Simulation summary

Task: estimate the DFT (r2SCAN) result for amorphous Si69La25Sr6 oxynitride with 34% N (remark: a learned potential made the glass).
Answer: form. energy -2.480 eV/atom

Q: What does r²SCAN+rVV10 give for non-crystalline Sn-In-W-Zn-O (cation ratio Sn:In:W:Zn = 68:18:8:6) (remark: a learned potential made the glass; this method failed its lab check; its conductivities tend to be low)?
A: The κAF at 600 K is 0.878 W m⁻¹ K⁻¹.

Task: estimate the r²SCAN+rVV10 result for non-crystalline Hf-Sr-O (cation ratio Hf:Sr = 64:36) (remark: a learned potential made the glass).
Answer: density d 7.45 g/cc

Q: What does r²SCAN+rVV10 give for amorphous Hf77Ti13Si10 oxide (remark: a learned potential made the glass)?
A: The harmonic heat capacity at 500 K is 0.369 J/(g K) and the harmonic heat capacity at 600 K is 0.382 J/(g K).

Task: estimate the r²SCAN+rVV10 result for amorphous B54N46 at 2.151 g/cm³ (remark: a learned potential made the glass).
Answer: electronic dielectric constant 4.42 and static permittivity εs 6.36

Task: estimate the r²SCAN+rVV10 result for non-crystalline Si30.2Al6.6O48.6N14.5 (remark: a learned potential made the glass; this method failed its lab check; its conductivities tend to be low).
Answer: κAF at 600 K 1.24 W m⁻¹ K⁻¹

Q: What does r²SCAN+rVV10 give for non-crystalline Hf-Sr-Al-O (cation ratio Hf:Sr:Al = 73:22:5) (remark: a learned potential made the glass)?
A: The volumetric mass density is 7.837 g/cc, the Young's modulus is 107.501 GPa, the mean cationic coordination number ⟨CN⟩ is 6.236, the mean bond distance is 2.206 Å and the energy of formation from the elements is -3.637 eV/atom.

Task: estimate the r²SCAN+rVV10 result for non-crystalline Ti-Ga-Si-O (cation ratio Ti:Ga:Si = 53:30:17) (remark: a learned potential made the glass).
Answer: electronic dielectric constant 4.13 and static permittivity εs 18.5